{"compound": "N migration at Ir(111) (toward the bulk)", "system": "1.7 N atoms/nm², from its most stable site on the surface to that up to 2.15 Å deep", "method": "BEEF-vdW + harmonic transition-state theory on rescaled rev-vdW-DF2 geometries and vibrations", "log₁₀(k/s⁻¹) at 200 °C": -8.9, "log₁₀(k/s⁻¹) at 300 °C": -5.1, "log₁₀(k/s⁻¹) at 400 °C": -2.4}
{"compound": "organosilicate glass (SiCOH) in porous form (methyl:Si = 2:3, cell formula Si₂₇C₁₈O₄₅H₅₄)", "system": "reaction Si-CH3 + HF → Si-F + CH4 of one molecule with one Si-CH3 bond, at one 1.83 Å bond picked as typical, with the attacked Si bonded to 3 O and 1 C, and the leaving C to 3 H and 1 Si at angles of 110°, 110° and 112° to the bond", "method": "transition-state theory on r2SCAN+rVV10", "remark": "not checked against measurements; the glass is a bond-switching model; may be several orders of magnitude too high; no tunnelling or back reaction", "common logarithm of the rate constant in s⁻¹ at T = 25 °C, given a molecule neighboring the bond": -17.7, "log₁₀ of the pseudo-first-order rate constant per bond in s⁻¹, in equilibrium with gas at 1 bar and 25 °C": -18.1}
{"compound": "outward diffusion of F at the Si-terminated C54-TiSi2(111) surface", "system": "axes a < b < c, 1.5 F atoms/nm², from its most stable site up to 2.15 Å deep to that on the surface", "method": "r2SCAN+rVV10 + harmonic transition-state theory on rescaled rev-vdW-DF2 geometries and vibrations", "remark": "not checked against measurements; the clean surface is partly reconstructed; almost no barrier, so only a formal rate", "log₁₀(k/s⁻¹) at 200 °C": 12.1, "log₁₀(k/s⁻¹) at 300 °C": 12.2, "log₁₀(k/s⁻¹) at 400 °C": 12.3}
{"compound": "H migration at Ru(0001) (toward the bulk)", "system": "1.7 H atoms/nm², from its most stable site up to 2.15 Å deep to that 2.15 to 4.3 Å deep, no tunneling", "method": "BEEF-vdW + harmonic transition-state theory on rescaled rev-vdW-DF2 geometries and vibrations", "log₁₀(k/s⁻¹) at 200 °C": 6.4, "log₁₀(k/s⁻¹) at 300 °C": 7.5, "log₁₀(k/s⁻¹) at 400 °C": 8.4}